Simulation summary

1. gaseous SnCl2(OH)2⁺, doublet, cation of: dichlorodihydroxotin: ωB97X-D3(BJ) ZPE 0.790 eV, lowest normal-mode frequency (harmonic) 102 1/cm, maximum harmonic wavenumber ν̃_max 3747 1/cm
2. gas-phase dissociation GeH3(iPr) → GeH3 + iPr: ωB97M-V//ωB97X-D3(BJ) (remark: not checked against measurements) 0 K bond dissociation energy 3.00 eV
3. amorphous indium gallium zinc oxide (In:Ga:Zn = 4:2:3 in atomic ratio) with interstitial fluorine, EF at the CBM, referenced to ½F₂: r2SCAN (remark: a learned potential made the glass; not checked against measurements) standard deviation of the defect formation energy across sites (q = -1) 0.46 eV
4. an isolated pair of neutral Na and Ar atoms, lowest electronic state found, relative to the separate atoms: scalar-relativistic PBE0 (remark: not checked against measurements) pair interaction energy at an interatomic distance of 0.125 Å 10070.4 eV, pair interaction energy at an interatomic distance of 0.15 Å 7397.2 eV, pair interaction energy at an interatomic distance of 0.2 Å 4317.7 eV, pair interaction energy at an interatomic distance of 0.25 Å 2712.7 eV, pair interaction energy at an interatomic distance of 0.3 Å 1818.4 eV, pair interaction energy at an interatomic distance of 0.35 Å 1291.2 eV
5. gallium zinc oxide (amorphous, 1 Ga per 2 Zn), O atom (bonded to 1 Ga and 2 Zn; 2.93 Å from the defect) at interstitial H (charge -1; as H on metal; nearest metals Zn at 1.6 Å, Zn at 1.8 Å, Zn at 2.8 Å, Zn at 3.2 Å and Ga at 3.3 Å): r2SCAN (remark: such values missed their lab check; a learned potential made the glass; usually not the lowest form at this charge; includes a lasting rearrangement of the glass) C_Q(¹⁷O) 4.69 MHz, EFG asymmetry parameter η 0.55
6. Ga₂O₃ (space group C2/m, monoclinic), β-Ga2O3-type structure, b < c < a, β = 104°, equibiaxial tensile strain in the (010) plane, relaxed along the plane normal: r2SCAN effective elastic constant of the slowest sound wave at a biaxial strain of 4% 28.0 GPa, effective elastic constant of the slowest sound wave at a biaxial strain of 6% 19.5 GPa
7. amorphous InGaZnO₄ (a-InGaZnO₄), In atom (neighbours O at 2.03, 2.07, 2.09, 2.25 and 2.34 Å; nearest metal Ga at 3.22 Å; 5.47 Å from the defect) at an O vacancy holding one H (charge 0; as H on metal; the missing O was bonded to 1 Ga and 2 Zn; nearest metals Ga at 1.7 Å, Zn at 2.1 Å, In at 2.6 Å, Zn at 3.0 Å and Zn at 3.4 Å): LAK on r²SCAN geometries (remark: not checked against measurements; a learned potential made the glass; the isotropic part lacks core polarization; this form is never the stable one in HSE06) isotropic hyperfine parameter a for In-115 109 MHz, ¹¹⁵In hyperfine coupling tensor principal component (smallest in magnitude) 106 MHz, ¹¹⁵In hyperfine interaction along the principal axis of second-strongest coupling 106 MHz, ¹¹⁵In A-tensor principal value (largest by absolute value) 114 MHz
8. ZB GaAs, Mg(Ga) center, q = -1, without phonon-carrier scattering: HSE06 (partly with r²SCAN force constants) + T-matrix and Boltzmann transport (remark: the same calculation in r2SCAN missed its lab check on dopants that give free carriers; the defect's scattering is probably a little low) defect density required to reduce the lattice thermal conductivity by 10% at 300 K 2.5e+19 cm^-3, defect density required to reduce the lattice thermal conductivity by 50% at 300 K 3.6e+20 cm^-3
9. gaseous TiCl: r²SCAN-D4//PBE0-D3(BJ) quartet-to-broken-symmetry-doublet energy difference 54.4 kJ mol⁻¹
10. aqueous-phase Si–C scission by HF₂⁻ in the Si(CH₂SiH₃)(OH)₂-CH₂SiH₃ cluster model of SiC or SiCO, 3 additional explicit H₂O, etchant at 1 mol L⁻¹, associative reaction path: ωB97M-V/SMD//B3LYP-D4 (remark: this method missed its lab check; the change with temperature is unreliable) free energy of activation ΔG_act (80 °C, max. rise from reactants or any prior minimum) 159.2 kJ mol⁻¹, log10 of the Eyring rate constant per bond (s⁻¹) at 80 °C and 1 M etchant -10.7
11. perovskite BaTiO3 with 1 Zr for Ti in 8 formula units, stress-free, space group R3m, pseudocubic axes a ≤ b ≤ c, single domain at 0 K and fixed strain: PBEsol (remark: the same calculation in r2SCAN+rVV10 missed its lab check; the cell is polar, so this may be a frozen ferroelectric's response) mean static relative permittivity 44.9, εa(0) 44.9, b-axis static dielectric constant 44.9, static dielectric constant along c 44.9
12. gas-phase reaction TePhCl → TeCl + Ph: PBE0-D3(BJ) (remark: not checked against measurements; spin-orbit coupling is treated only roughly) bond dissociation enthalpy (BDE) at 298 K 259.1 kJ mol⁻¹, ΔS of reaction at T = 298 K and p = 1 bar 158 J/(mol K)